According to DFT (r2SCAN), Tl2CuBeF6 (P-1) has a largest atomic moment of 0.78 μB, a magnetisation of 0.07 T and a lead of parallel spins over the best other order of 0.0 meV per magnetic atom.
According to DFT (r2SCAN), Mn2O(CN2) (C2) has a volume of 11 Å³/atom.
According to DFT-PBE, La2MnRhO6 (P21/c) has a volume of 12 Å³/atom.
At the r2SCAN+D4 level, BiTeF (P6_3mc, #186) shows a magnetic moment of 0.0 μB/atom.
According to DFT-PBE, orthorhombic Ti3Sn (no spin) has a shear modulus of 41 GPa and a Young's modulus of 111 GPa.
At the DFT-PBE level, the cesium thallium telluride CsTlTe (F-43m, #216) shows a formation energy of -0.6 eV/atom.
At the DFT (r2SCAN) level, half-Heusler lithium zinc arsenide (F-43m, #216) shows a formation energy of -0.6 eV/atom.
According to DFT (r2SCAN), the chromium vanadium sulfide Cr3VS6 (Imm2, #44) has a volume of 19 Å³/atom.